First-principles data

gas-phase reaction HfCpCl3 + Si(OSiH3)3 → HfCpCl2 + SiCl(OSiH3)3, second reactant: a molecular model of an E′ centre, which is a threefold Si with an unpaired electron; surface modeled: silica | ωB97X-D3(BJ) | entropy of reaction at 298 K and 1 bar -11.7 J/(mol K)
isolated Cu_ad on Al(111) (biaxial tension, ε = 3%) | transition-state theory on PBEsol with r2SCAN+rVV10's prefactor (remark: not checked against measurements; only a scale, as the barrier is under 3 kT) | per-path rate constant for hopping in the lowest-barrier direction at 25 °C 2.2e+11 s⁻¹ | per-path rate constant for hopping in the lowest-barrier direction at 100 °C 3.7e+11 s⁻¹ | per-path rate constant for hopping in the lowest-barrier direction at 250 °C 6.6e+11 s⁻¹ | per-path rate constant for hopping in the lowest-barrier direction at 400 °C 9.1e+11 s⁻¹
hydroxylated rutile SnO2(110), with 4.7 terminal OH and 4.7 bridging OH per nm², reaction O-H* + O-GaEt2* → (O)2GaEt* + C2H6 (later ligand exchange; following O-H* + GaEt3 → O-GaEt2* + C2H6; the grafted Ga is bonded to one O and one OH of the surface), 1.29 nm² cell | RPBE//r2SCAN+rVV10 (remark: not checked against measurements; sensitive to the slab's thickness) | reaction energy to separated products at the most favorable site found -0.49 eV
a-InZnO (In:Zn = 1:5), O atom (of those within 4 Å) whose 1s level changes most at an O vacancy (charge 0) | r2SCAN with half a core hole (remark: such values missed their lab check; a learned potential made the glass; some sites may ionize in a larger cell; some sites include a lasting rearrangement of the glass) | spectral center of mass of the oxygen K-edge XAS within 528–548 eV, after 1 eV broadening and alignment to the measured ZnO peak, mean over 24 sites 538.59 eV | O K-edge XANES centroid energy (min. of 24 sites, range 528–548 eV, broadening 1 eV, calibrated to the expt. ZnO peak) 538.09 eV | O K-edge absorption centroid (528–548 eV, 1 eV broadening, calibrated to the measured ZnO peak, maximum over 24 sites) 539.04 eV | dispersion (1 s.d.) of oxygen K-edge X-ray absorption centroids across 24 sites 0.26 eV | spectral centroid E_c of the O K-edge absorption over 528–548 eV at 1 eV broadening, calibrated using the measured ZnO peak and averaged over the 9 sites with 1 In + 3 Zn coordination 538.55 eV | O K-edge XAS centroid (528–548 eV, 1 eV broadening, calibrated to the measured ZnO peak, averaged over the 8 O sites bonded to 4 Zn) 538.72 eV
BN [F-43m], C on N's site next to S on N's site, charge 0 | r²SCAN | Bader atomic charge at a single B site (distance to defect centre: 1.0 Å) 2.02 e | avg. Bader charge (2 B sites, 2.0 Å from defect center) 2.09 e | avg. Bader charge (2 B sites, 2.2 Å from defect center) 2.13 e | Bader atomic charge at a single B site (distance to defect centre: 2.7 Å) 2.10 e | avg. Bader charge (2 N sites, 2.9 Å from defect center) -2.20 e | Bader atomic charge at a single B site (distance to defect centre: 2.9 Å) 2.12 e
gaseous MnCp(CO)(PF3), name: carbonyl(cyclopentadienyl)(trifluorophosphine)manganese | B2GP-PLYP-D3(BJ)//ωB97X-D3(BJ) (remark: not checked against measurements; spin-contaminated; an electronic state is unsure) | vertical photodetachment energy of the anion 2.14 eV
the aqueous cleavage of the Si-Ge bond of Si(GeH3)3-GeH3 (a cluster model of SiGe) by acid hydrolysis with H3O⁺, 3 further explicit waters, etchant at 1 mol/L, direct path with no adduct | PBE0-D3(BJ)/SMD//B3LYP-D4 (remark: this method missed its lab check; probably too high, as the hydronium must stay beside the bond) | G(reactant complex) − G(separated reactants) at 25 °C 26.5 kJ/mol | ΔG‡ relative to separated reactants (Si–O forming, Si–Ge breaking, 2 H transfers, 25 °C) 193.8 kJ/mol | Gibbs free energy of the product complex relative to the separated reactants at 25 °C 20.3 kJ/mol
alpha-quartz SiO2 [P3221], Mg dopant on a Si site complexed with a Ge dopant on a Si site, in its lowest form at each charge | HSE06 (remark: depends on the cell's size; not checked against measurements) | defect relaxation volume for q = 0 29.9 Å3 | rate of change of formation energy with (001) in-plane biaxial tensile strain at charge 0 -165 meV/% | lowest slope of formation energy vs. tensile strain among defect orientations, uniaxial stress along [100], charge 0 -128 meV/% | rate of change of the formation energy with uniaxial-stress tensile strain along [100], q = 0, highest value over orientations -14 meV/%
Bi_5 cluster on the clean RuO2(110) surface, unreacted with the surface | PBEsol (remark: the same calculation in r2SCAN+rVV10 missed its lab check; the slab's magnetism may be an artefact) | energy of the heaped or upright form relative to the flat-lying form 0.47 eV
bare C54-TiSi2(001), surface Ti atom (bonded to 8 Si, and to Cl of the adsorbate; 0.1 Å above the adsorbate-free surface's top heavy atom; one of 3 alike) beside reacted WCl6 (split into Cl3W (on Si and Ti) and 3 × Cl (on Ti)), coverage 0.64 per nm² | r2SCAN ΔSCF on r2SCAN+rVV10 geometries (remark: its lab check passed, but had no case like this; the thin slab distorts; the surface is metastable, as it has a lower form; other products may be lower) | Ti 2p3/2 binding energy shift relative to the substrate peak 0.89 eV | ΔBE_initial(Ti 2p3/2) vs. substrate peak 1.12 eV | final-state (screening) contribution to the Ti 2p3/2 binding energy shift from the substrate line -0.23 eV
Lu2Ni2Al [Immm] | PBEsol + Boltzmann transport (remark: the same calculation in r2SCAN missed its lab check) | ρ_a(673 K), phonon-limited 29.1 μΩ·cm | b-axis phonon-limited resistivity at 673 K 105 μΩ·cm | phonon-limited electrical resistivity along c at 673 K 59.8 μΩ·cm | average electrical resistivity over crystal directions at 673 K, phonon scattering only 49.5 μΩ·cm
CH3O adsorbed on Ir(211) precovered with 1.6 hfac per nm², 1.82 nm² cell, hfac: hexafluoroacetylacetonate | r2SCAN+rVV10//rev-vdW-DF2 (remark: the same calculation in rev-vdW-DF2 missed its lab check on clean surfaces) | E_form (ref. CH4(g), H2O(g), H2(g)) 0.02 eV
a-InGaO (In:Ga = 1:5), O atom (bonded to 1 In and 2 Ga; 3.91 Å from the defect) at interstitial H (charge +1; as a hydroxyl; nearest metals Ga at 2.4 Å, Ga at 2.6 Å, Ga at 2.7 Å, In at 2.8 Å and In at 2.9 Å) | r²SCAN (remark: such values missed their lab check; a learned potential made the glass) | ¹⁷O QCC (C_Q) 3.95 MHz | η_Q 0.29
AlN (space group P63mc) doped with 1.3×10²¹ cm⁻³ Sc (2.78% of the Al sublattice), periodic array of neutral dopants, at the undoped r2SCAN lattice, no spin-orbit coupling | TASK on r2SCAN geometries (remark: not checked against measurements) | host-band free-carrier count per dopant 0.00
a-GaZnO (Ga:Zn = 1:1), Zn atom (bonded to 4 O; 3.72 Å from the defect) at an O vacancy holding one H (charge +1; as H on metal; the missing O was bonded to 1 Ga and 3 Zn; nearest metals Ga at 1.9 Å, Zn at 2.1 Å, Zn at 2.7 Å, Ga at 2.8 Å and Zn at 3.1 Å) | r²SCAN (remark: such values missed their lab check; a learned potential made the glass) | ⁶⁷Zn C_Q -15.4 MHz | η_Q 0.89
first intermediate in the aqueous cleavage of the B-O bond of B(OH)2-OSi(OH)3 (a cluster model of borosilicate glass) by HF, 2 further explicit waters, etchant at 1 mol/L, associative path; at this point: adduct | ωB97M-V/SMD//B3LYP-D4 | WBI(B–O_leaving) 0.77 | central B atomic charge (IAO) 0.96 e | partial charge on the leaving oxygen from intrinsic atomic orbital analysis -0.91 e | B-F Wiberg bond order (new bond) 0.70
isolated Na atom on Ru(0001) precovered with 1 ML of fcc-site H | r2SCAN+rVV10 | shortest interatomic distance to H at the top of the lowest hopping barrier 2.23 Å | h_TS of the easiest hop (zero at the clean surface's outermost atom) 1.74 Å | net atomic charge from Bader analysis at the saddle of the easiest hop 0.89 e | magnitude of the adatom's Hirshfeld magnetic moment (spin only) at the easiest hop's transition state 0.00 μ_B
Al(N(CH3)2)3 adsorbed on Al/Sc-terminated Al3Sc(111) precovered with 2.5 (Cp) per nm², 2.03 nm² cell | RPBE//rev-vdW-DF2 (remark: the same calculation in rev-vdW-DF2 missed its lab check on clean surfaces; the surface itself rearranges) | adsorption energy, with more negative values meaning stronger binding 1.56 eV | ΔE_ads relative to the clean surface (positive = weaker adsorption) 1.88 eV
AlIn3As4 [P-43m], Au dopant on an In site, an ordered alloy | r2SCAN+rVV10 with HSE06 band edges | no-phonon line energy for hole trapping by the defect in charge state -1 0.61 eV | lattice reorganization energy λ (h⁺ capture, initial q = -1) 0.08 eV | PL band width W(300 K) for hole capture by the -1 state 0.16 eV
product-complex minimum on the gas-phase potential energy surface for the protolysis Hf(CH3O)3I + HI → Hf(CH3O)2I2 + CH3OH, singlet | PW6B95-D3(BJ)//ωB97X-D3(BJ) (remark: not checked against measurements) | enthalpy change from the free reactants at 298 K -79.8 kJ/mol
near-interface Si dangling bond with three C back-bonds at nitrided SiO2 on polar-face 4H-SiC, 0.7 Å into the 4H-SiC from interface 1, the Si face, (0001), of 4H-SiC against nitrided SiO2, total charge 0, reaction: Si-H + HCl → Si-Cl + H2 | HISS (remark: one path at one site in one model; not checked against measurements) | activation energy of the forward reaction 1.38 eV
polar orthorhombic (Pca21) HfO2 with Sr on 6.25% of the cation sites and W on 6.25% of the cation sites, stress-free, one quasi-random Hf28Sr2W2O64 cell | HSE06 on r2SCAN+rVV10 geometries (remark: not checked against measurements) | calculated bandgap (counting any defect levels) 3.9 eV
aqueous cleavage of the Si-O bond of Si-OH at a bridgehead of the cage Si(OSiH2O)3SiH (a cluster model of SiO2) by water (helped by H3PO4), 3 further explicit waters, etchant at 1 mol/L, associative path | r2SCAN-D4/SMD//B3LYP-D4 (remark: this method missed its lab check) | G(reactant complex) − G(separated reactants) at 25 °C 9.3 kJ/mol | Gibbs energy of activation Δ‡G for TS1 measured from the isolated reactants (formation of the Si-O bond, 25 °C) 65.1 kJ/mol | ΔG of the adduct intermediate with respect to the separate reactants at 25 °C 55.7 kJ/mol | free energy of the second transition state (Si–O bond breaking and 2 hydrogen transfers) with respect to the isolated reactants at 25 °C 65.2 kJ/mol | Gibbs free energy of the product complex relative to the separated reactants at 25 °C 22.9 kJ/mol
H loss from SiH3N(CH3)2* to give SiH2N(CH3)2* and H* on the Si-terminated (111) facet of CoSi2 already carrying 5.4 Co adatoms per nm², 1.12 nm² cell | optB88-vdW//rev-vdW-DF2 (remark: the same calculation in rev-vdW-DF2 missed its lab check on clean surfaces' barriers; the clean surface was searched harder than the layer; no saddle was found on the path; it binds differently on the clean surface; the clean surface's value is doubtful) | shift in the gas-referenced energy maximum of the proposed path relative to the clean surface -2.30 eV
TaTiN2 [I41/amd], diffusion of N-site Rh via N vacancies, an ordered alloy | r²SCAN (remark: not checked against measurements; activation energies built on it missed their lab check) | migration barrier in all three dimensions 2.58 eV | highest saddle-point energy for solute jumps, relative to the most stable solute–vacancy pair 1.21 eV
a-InZnO (In:Zn = 1:1), In atom (bonded to 6 O; to 5 O without the defect; 2.68 Å from the defect) (the lower in coupling of 2 such) at interstitial H (charge -1; as a hydroxyl; nearest metals Zn at 2.6 Å, Zn at 2.6 Å, In at 2.7 Å, In at 2.7 Å and Zn at 3.0 Å) | HSE06 on r2SCAN geometries (remark: such values missed their lab check, which had only other elements; a learned potential made the glass; it may ionize in a larger cell; metals trap two of the electrons, and in HSE06 such forms are almost never as stable as charge +1; includes a lasting rearrangement of the glass) | ¹¹⁵In C_Q -180 MHz
amorphous Ga-Zn oxide (Ga:Zn = 5:1), Zn atom (neighbours O at 1.90, 1.95 and 1.98 Å; nearest metal Ga at 3.02 Å; 2.55 Å from the defect) at interstitial H (charge +1; as a hydroxyl; nearest metals Ga at 2.3 Å, Ga at 2.5 Å, Zn at 2.6 Å, Ga at 2.6 Å and Zn at 3.1 Å) | LAK on r2SCAN geometries (remark: such values missed their lab check; a learned potential made the glass) | ⁶⁷Zn C_Q 38.0 MHz | η_Q 0.28
vacuum-separated ZrO2 (101) slab containing 6 cation planes and constructed from the tetragonal structure (space group P42/nmc), indexed on a 3.6 × 3.6 × 5.2 Å cell, with 2 H2O taken up on each face, doped with 2 Al for Zr and 1 O vacancy per 45 Å² cell, dopants in the middle layers | LDA on r2SCAN+rVV10 geometries (remark: not checked against measurements; the doped film is only metastable; sensitive to the arrangement of H) | magnitude of the doping-induced change in the vacuum-level step 0.57 eV
intermediate in the aqueous cleavage of the Zn-O bond of Zn(OH)(H2O)2-OSn(OH)3 (a cluster model of an oxide of In, Ga, Zn or Sn, such as IGZO or ITO) by HF, 3 further explicit waters, etchant at 1 mol/L, a path on which the metal first binds the new group; at this point: with the bond whole and a new group other than water on the metal | ωB97M-V/SMD//B3LYP-D4 | Zn-F Wiberg bond order (new bond) 0.13
bare β-Si3N4(0001), C atom (bonded to H and 2 C, and to Si of the surface) of intact adsorbed HfCp(NMe2)3, coverage 0.67 per nm² | r2SCAN ΔSCF on r2SCAN+rVV10 geometries (remark: its lab check passed, but had no case like this; the surface is metastable, as it has a lower form; partly dissociated, with a bond stretched by over 18%; at best metastable, as a reacted form is lower) | C 1s BE (vs. E_vac of the adsorbate-free surface, one-point calibration to experiment) 289.92 eV
gaseous ZrMeF3, name: trifluoro(methyl)zirconium | binary-encounter-Bethe (BEB) theory on G0W0 levels//ωB97X-D3(BJ) (remark: not checked against measurements) | σ_ion (total, electron impact, 100 eV) 10.5 Å² | σ_ion (total, electron impact, 200 eV) 9.18 Å² | σ_ion (total, electron impact, 500 eV) 5.83 Å² | σ_ion (total, electron impact, 1000 eV) 3.65 Å²
clean Ta(110), Ru atom (in C5H5Ru; bonded to 5 C, and to 4 Ta of the surface) of the adsorbed product of the step RuCp2 → Ru(C5H5)* + C5H5*, coverage 0.81 per nm² | RPBE ΔSCF on r2SCAN+rVV10 geometries (remark: not checked against measurements; the product may have lower forms; less sure for a transition metal in a compound) | core-level Ru 3d5/2 binding-energy shift (relative to Ru bonded to 10 C in gaseous RuCp2, after adding the adsorbate-free surface's work function) -1.50 eV